Simulation summary

Task: estimate the optPBE-vdW result for SrAu2Sn2 (space group I4/mmm, No. 139).
Answer: mean density of states in a window of roughly ±0.2 eV centred on EF 0.464 states/eV per atom

Q: What does GGA-PBEsol give for Hg2GeSiAs4 (space group I-42m, No. 121) (on the lattice of Cd2GeSiAs4)?
A: The mean density of states in a window of roughly ±0.2 eV centred on EF is 0.216 states/eV per atom.

Task: estimate the r2SCAN+SOC result for Ag2GaSn (space group P4/mmm).
Answer: mean density of states in a window of roughly ±0.2 eV centred on EF 0.303 states/eV per atom and ⟨vF⟩ 12.27 10⁵ m/s

Task: estimate the r²SCAN result for GaAuBi2 (space group R3m, No. 160) (at 6 GPa).
Answer: mean density of states in a window of roughly ±0.2 eV centred on EF 0.383 states/eV per atom and ⟨vF⟩ 7.592 10⁵ m/s

Task: estimate the GGA-PBEsol result for BaOsAsO6 (space group P312, No. 149) (remark: not the ground state; doubtful: two programs disagree under PBEsol).
Answer: mean density of states in a window of roughly ±0.2 eV centred on EF 0.617 states/eV per atom and largest on-site spin moment 0.725 μ_B

Task: estimate the HSE result for TiNb2V2N5 (space group P3m1, No. 156).
Answer: mean density of states in a window of roughly ±0.2 eV centred on EF 0.186 states/eV per atom

Q: What does r²SCAN give for CaGa3 (space group Pm-3m, No. 221)?
A: The mean density of states in a window of roughly ±0.2 eV centred on EF is 0.379 states/eV per atom, the ⟨vF⟩ is 10.31 10⁵ m/s, the free-carrier plasma energy averaged over all directions is 7.692 eV and the bulk resistivity × MFP, directional mean is 9.297 10⁻¹⁶ Ω m².

Q: What does GGA-PBEsol give for Mo3Ru (space group Immm, No. 71)?
A: The mean density of states in a window of roughly ±0.2 eV centred on EF is 0.935 states/eV per atom, the ⟨vF⟩ is 4.189 10⁵ m/s, the free-carrier plasma energy averaged over all directions is 6.230 eV and the bulk resistivity × MFP, directional mean is 6.742 10⁻¹⁶ Ω m².

Q: What does DFT-LDA give for BaAgN2 (space group P4/mmm, No. 123) (on the lattice of BaAgO2)?
A: The mean density of states in a window of roughly ±0.2 eV centred on EF is 1.218 states/eV per atom and the ⟨vF⟩ is 3.078 10⁵ m/s.

Q: What does HSE12s give for Ti4AlSn (space group C2/m)?
A: The mean density of states in a window of roughly ±0.2 eV centred on EF is 0.445 states/eV per atom.

Q: What does GGA-PBEsol give for NbVSi (space group P4/nmm, No. 129)?
A: The mean density of states in a window of roughly ±0.2 eV centred on EF is 0.524 states/eV per atom, the free-carrier plasma energy averaged over all directions is 4.034 eV, the unscreened plasma energy in the basal plane is 4.027 eV, the Drude ħω_p (c-axis component) is 4.048 eV, the bulk resistivity × MFP, directional mean is 13.48 10⁻¹⁶ Ω m² and the basal-plane ρλ is 13.65 10⁻¹⁶ Ω m².

Q: What does HSE03 give for Co3Al2Ge2 (space group Immm, No. 71) (on the lattice of Co3Ga2Ge2)?
A: The mean density of states in a window of roughly ±0.2 eV centred on EF is 0.307 states/eV per atom.

Q: What does HSE give for PdCo8 (space group I4/mmm, No. 139) (+1% biaxial strain in the (001) plane) (remark: doubtful: it relaxed to a cell whose proportions differ from the given one's by over 8%)?
A: The mean density of states in a window of roughly ±0.2 eV centred on EF is 0.238 states/eV per atom, the degree of spin polarisation around EF is -27.80 %, the largest on-site spin moment is 2.220 μ_B, the E(ε) − E(0) is 0.963 meV/atom and the mean in-plane normal stress in the tension-positive convention is 1.165 GPa.

Task: estimate the rev-vdW-DF2 result for GaSb3Se4Te2 (space group R3m) (+1.6% biaxial strain in the (0001) plane).
Answer: mean density of states in a window of roughly ±0.2 eV centred on EF 0.080 states/eV per atom

Q: What does DFT-LDA give for Ca2CuO3 (space group Immm)?
A: The mean density of states in a window of roughly ±0.2 eV centred on EF is 0.113 states/eV per atom.

Task: estimate the SCAN+rVV10 result for In2BNSb2 (space group Cm, No. 8).
Answer: mean density of states in a window of roughly ±0.2 eV centred on EF 0.178 states/eV per atom

Q: What does MS-PBEl give for VPd (space group P4/nmm, No. 129) (on the lattice of TaPd)?
A: The mean density of states in a window of roughly ±0.2 eV centred on EF is 1.048 states/eV per atom.

Q: What does r2SCAN+rVV10 give for Zr2CoSi2 (space group C2/m) (+1.6% uniaxial strain along [010])?
A: The mean density of states in a window of roughly ±0.2 eV centred on EF is 0.661 states/eV per atom, the E(ε) − E(0) is 2.365 meV/atom and the σ_uniaxial (tensile > 0) is 3.099 GPa.

Q: What does HLE17 give for Sc2NiZn3 (space group R-3m, No. 166)?
A: The mean density of states in a window of roughly ±0.2 eV centred on EF is 0.880 states/eV per atom.

Q: What does WC give for RhSn2 (space group I4/mcm, No. 140) (+2% biaxial strain in the (001) plane, other dimensions held)?
A: The mean density of states in a window of roughly ±0.2 eV centred on EF is 0.423 states/eV per atom.

Task: estimate the N12 result for CaZnAgSi2 (space group I-4m2, No. 119).
Answer: mean density of states in a window of roughly ±0.2 eV centred on EF 0.190 states/eV per atom

Q: What does AM05 give for Sc2ZrPdCu2Al3 (space group Amm2, No. 38)?
A: The mean density of states in a window of roughly ±0.2 eV centred on EF is 0.646 states/eV per atom.

Task: estimate the GGA-PBEsol result for AgAlTe2 (space group R-3m) (on the lattice of InAlTe2).
Answer: mean density of states in a window of roughly ±0.2 eV centred on EF 0.451 states/eV per atom, ⟨vF⟩ 4.392 10⁵ m/s, free-carrier plasma energy averaged over all directions 3.025 eV, unscreened plasma energy in the basal plane 3.179 eV, Drude ħω_p (c-axis component) 2.688 eV and bulk resistivity × MFP, directional mean 27.05 10⁻¹⁶ Ω m²

Task: estimate the TASK result for LaFe2Ge2 (space group I4/mmm, No. 139) (-0.8% uniaxial strain along [100]).
Answer: mean density of states in a window of roughly ±0.2 eV centred on EF 0.669 states/eV per atom